Computed values

Task: estimate the PET-OMat-S (machine-learned potential) result for the (10-11) surface of CaIr2O6 in P-31m (6.6 Å film).
Answer: γ_surf 0.83 J m⁻²

Q: What does vdW-DF3-opt1 give for the (010) facet of Hf2ZrRhAu2Al3 in Amm2 (17.4 Å film) (remark: doubtful: it includes the strain energy of another functional's geometry)?
A: The γ_surf is 2.08 J m⁻².

Q: What does DFT (r2SCAN) give for the (110) facet of NbRuNiAl in F-43m (8.6 Å film)?
A: The γ_surf is 2.01 J m⁻².

Task: estimate the DFT (r2SCAN) result for the (11-20) facet of NiTe in R3m (5.2 Å film).
Answer: γ_surf 0.54 J m⁻²